Simulation summary

PET-OMat-S (machine-learned potential) run on uranium diantimonide (space group P4/nmm) (remark: not the ground state) finished: enthalpy of formation = -0.27 eV per atom; vs experiment: formation enthalpy -176 kJ/mol (298 K)
PET-OMat-S (machine-learned potential) run on Nb4CrMn3 (space group P4/mmm) finished: enthalpy of formation = -0.09 eV per atom
RPA@r2SCAN run on BaHfP2 (space group R-3m) finished: enthalpy of formation = -1.24 eV per atom
DFT (PBEsol) run on Pd3Pt2Si4 (space group P3m1) finished: enthalpy of formation = -0.42 eV per atom
rVV10 run on CdFe2Ti (space group P4/mmm) (remark: doubtful) finished: enthalpy of formation = 0.11 eV per atom
PBEsol+D3(BJ) run on AuInS2 (space group P4_2/m) (remark: doubtful: it includes the strain energy of another functional's geometry) finished: enthalpy of formation = -0.24 eV per atom
r2SCAN meta-GGA run on Mo2Te4V (space group P-1) (remark: doubtful) finished: enthalpy of formation = -0.27 eV per atom
DFT (PBEsol) run on Cs2F5Ir (space group P4/mmm) finished: enthalpy of formation = -2.09 eV per atom
SevenNet-0 (machine-learned potential) run on silicon monophosphide (space group P6_3mc) (remark: doubtful: it includes the strain energy of another functional's geometry) finished: enthalpy of formation = 0.08 eV per atom; vs experiment: SiP (Cmc21): formation enthalpy -62 kJ/mol, or -0.321 eV/atom (298 K, relative to white phosphorus)
PET-OMat-S (machine-learned potential) run on AlPtRuW (space group F-43m) finished: enthalpy of formation = -0.01 eV per atom
HSE06 hybrid DFT run on PtTa5 (space group C2/m) finished: enthalpy of formation = -0.34 eV per atom
DFT-LDA run on C5Si2Ti2W (space group P3m1) (remark: doubtful: it includes the strain energy of another functional's geometry) finished: enthalpy of formation = 0.08 eV per atom